| Formula | Symmetry | System | Theory | Remark | Result |
|---|---|---|---|---|---|
| baddeleyite-type HfO2 | - | defect pair of Y replacing Hf and Si replacing Hf, charge 0, spin 1/2, about C1 symmetry, nucleus: O with 1 Si at 1.74 Å, 1 Hf at 2.24 Å and 1 Y at 2.77 Å, 2.13 Å from the atom with the most spin | r2SCAN on HSE06 geometries | a lower, rearranged state exists | ¹⁷O quadrupolar coupling constant CQ 7.76 MHz; local spin population from Voronoi analysis 0.447 electrons |
| alpha-Al2O3 | R-3c | Zn on Al's site next to Zr on Al's site, charge -1, spin 1/2, about C1 symmetry, nucleus: O with 3 Al at 1.82 to 1.94 Å and 1 Zr at 2.09 Å, 2.09 Å from the atom with the most spin | r2SCAN on HSE06 geometries | - | ¹⁷O quadrupolar coupling constant CQ -2.65 MHz; local spin population from Voronoi analysis 0.062 electrons |
| zircon (O4SiZr) | - | defect pair of H at an interstitial site and F replacing O, charge -1, spin 1/2, about C1 symmetry, nucleus: O with 1 Si at 1.61 Å and 2 Zr at 2.19 Å, 2.19 Å from the atom with the most spin, the lower in isotropic coupling's size of 2 such | DD-PBE0 on HSE06 geometries | the sign means little, as η is near 1 | ¹⁷O quadrupolar coupling constant CQ -2.80 MHz |
| ordered Hf0.5Zr0.5O2 | Pc | defect pair of H at an interstitial site and Ti replacing Hf, polar orthorhombic phase, Hf and Zr in alternate (001) planes, charge 0, spin 1/2, about C1 symmetry, nucleus: O with 1 Ti at 2.08 Å, 2 Zr at 2.12 to 2.23 Å and 1 Hf at 2.22 Å, 2.08 Å from the atom with the most spin | r2SCAN on HSE06 geometries | - | ¹⁷O quadrupolar coupling constant CQ -1.40 MHz; local spin population from Voronoi analysis 0.005 electrons |
| monoclinic O2Zr | P21/c | Pb replacing Zr, charge +1, spin 1/2, about C1 symmetry, nucleus: O with 3 Zr at 2.06 to 2.14 Å, 4.94 Å from the atom with the most spin | r2SCAN on HSE06 geometries | - | ¹⁷O quadrupolar coupling constant CQ 0.79 MHz; local spin population from Voronoi analysis 0.034 electrons |
| beta-Ga2O3 | C2/m | Fe on Ga's site next to Ge on Ga's site, charge 0, spin 2, on the Ga site with 4 O at a mean 1.84 Å and the Ga site with 6 O at a mean 2.00 Å, about C1 symmetry, nucleus: O with 3 Ga at 1.84 to 2.02 Å and 1 Fe at 2.19 Å, 2.19 Å from the atom with the most spin | PBEsol on HSE06 geometries | the sign means little, as η is near 1 | ¹⁷O quadrupolar coupling constant CQ 2.90 MHz |
| hafnon (HfO4Si) | - | defect pair of P replacing Si and P replacing Si, charge -1, spin 1/2, about C1 symmetry, nucleus: O with 1 P at 1.72 Å and 2 Hf at 2.11 to 2.12 Å, 1.72 Å from the atom with the most spin, the lower in isotropic coupling's size of 2 such | r2SCAN on HSE06 geometries | this charge is never the stable one | ¹⁷O quadrupolar coupling constant CQ -3.72 MHz; local spin population from Voronoi analysis 0.092 electrons |
| MgO | - | defect pair of H at an interstitial site and Ti replacing Mg, charge 0, spin 1/2, about Cs symmetry, nucleus: O with 5 Mg at 2.00 to 2.25 Å, 1 H at 2.01 Å and 1 Ti at 2.18 Å, 2.18 Å from the atom with the most spin | PBEsol on HSE06 geometries | the sign means little, as η is near 1 | ¹⁷O quadrupolar coupling constant CQ -1.22 MHz |